Simulation summary

Task: estimate the r2SCAN result for AlIr2Ti3B4 [P63/mmc].
Answer: net moment 0.00 μB/atom

Task: estimate the r2SCAN result for RbSc3Hf2N6 [P63/mmc].
Answer: net moment 0.00 μB/atom

Task: estimate the r2SCAN result for ZnCaSrLiPN4 [P21].
Answer: net moment 0.00 μB/atom

Q: What does r2SCAN give for WRbO3 [Pm-3m]?
A: The net moment is 0.00 μB/atom.

Q: What does r2SCAN give for Al3Rh4Mo23 [P4/nmm]?
A: The net moment is 0.00 μB/atom.

Task: estimate the r²SCANh result for FeMnVSi [F-43m].
Answer: net moment 0.00 μB/atom

Q: What does r²SCANh give for Cu24BiAs7SeS31 [Cm]?
A: The net moment is 0.00 μB/atom.

Q: What does r2SCAN give for scheelite-type dysprosium orthoniobate (remark: 4f moments left out)?
A: The net moment is 0.00 μB/atom.

Q: What does r2SCAN give for Zr16C8Te7I [P-6m2]?
A: The net moment is 0.00 μB/atom.

Q: What does r2SCAN give for Hf2Sc3B4N3 [P63mc]?
A: The net moment is 0.00 μB/atom.

Q: What does r²SCAN+rVV10 give for Ti2Hf4CsSi10Te2 [P-4m2]?
A: The net moment is 0.00 μB/atom.

Q: What does r2SCAN give for TlCdPd7NaB2 [Pmma]?
A: The net moment is 0.00 μB/atom.

Task: estimate the r2SCAN result for Zr10Cu4Y5N20 [C2/m] (remark: the magnetic order is undecided).
Answer: net moment 0.02 μB/atom

Task: estimate the r²SCAN+rVV10 result for GeSeS [P21/c].
Answer: net moment 0.00 μB/atom

Task: estimate the r2SCAN result for Au3Cu6Ge [P21/m].
Answer: net moment 0.00 μB/atom

Task: estimate the r2SCAN result for ZrLi2Cs2S4 [P42/mcm].
Answer: net moment 0.00 μB/atom